Calculated properties

1. sodium lanthanum zirconium oxide NaLaZr2O6 (Fm-3m, No. 225): GGA-PBEsol energy relative to the Amm2 structure 106.6 meV/atom
2. AgGaO2 (P4/mmm): DFT-LDA density of states within about 0.2 eV of the Fermi level 0.228 states/eV per atom, mean Fermi velocity 2.013 10⁵ m/s
3. Ta (Im-3m): GGA-PBEsol bulk modulus 209 GPa; vs measured: bulk modulus = 193 GPa
4. SnHgSe2 (P4/mmm), at 1.5 GPa: LAK density of states within about 0.2 eV of the Fermi level 0.235 states/eV per atom, mean Fermi velocity 8.133 10⁵ m/s
5. zinc hafnium oxide ZnHfO3 (R3c, No. 161), -2% biaxial strain parallel to (11-20): SevenNet-l3i5 (machine-learned potential) energy relative to the unstrained cell 7.678 meV/atom, mean in-plane stress, positive in tension -5.262 GPa
6. titanium vanadium niobium oxide TiV2NbO8 (Cmmm, No. 65): HSE largest spin moment on one atom 1.162 μB
7. tungsten molybdenum sulfide WMo3S8 (P-6m2, No. 187), -2.4% (0001) biaxial strain, out-of-plane dimension fixed: GFN1-xTB (tight binding) (remark: doubtful: it relaxed to a cell whose proportions differ from the given one's by over 8%) energy relative to the unstrained cell 13.40 meV/atom, mean in-plane stress, positive in tension -5.367 GPa
8. Ti2V2Si3Ge (Pm), +2% uniaxial strain along [010]: GGA-PBE density of states within about 0.2 eV of the Fermi level 0.750 states/eV per atom, energy relative to the unstrained cell 2.821 meV/atom, uniaxial stress, positive in tension 3.140 GPa
9. gamma-WO3, +2.4% biaxial strain parallel to (100): GGA-PBEsol (remark: doubtful) energy relative to the unstrained cell 4.940 meV/atom, mean in-plane stress, positive in tension 3.586 GPa
10. Fe3 Ge1 Nb3 Si5 (Immm, No. 71): GGA-PBE volume 13.5 Å³/atom
11. Al3 Ga2 P3 Sb2 (R3m, No. 160): r²SCAN formation energy -0.41 eV/atom
12. hafnium titanium oxide HfTiO4 (P-4m2, No. 115): GGA-PBEsol volume 10.2 Å³/atom